DFT results

Within r2SCAN meta-GGA, Ga<sub>6</sub>Nb<sub>12</sub>BC<sub>5</sub> in P-31m, trigonal (remark: doubtful) is found to have an energy of mixing from Nb2GaC and Nb2GaB in the P63/mmc structure of -7.683 meV/atom.

Ga<sub>6</sub>Nb<sub>12</sub>B<sub>5</sub>C in P-31m, trigonal was studied in revTPSS (remark: doubtful: it includes the strain energy of another functional's geometry), where its energy of mixing from Nb2GaC and Nb2GaB in the P63/mmc structure equals -9.825 meV/atom.